formula & space group & functional & zero-point renormalization of the band gap at fixed lattice parameters [meV] & phonon-induced band gap shift at 300 K excluding thermal expansion [meV] \\
\hline
MgAl2O4 spinel & No. 227 & PBEsol's harmonic phonons & -640 & -713 \\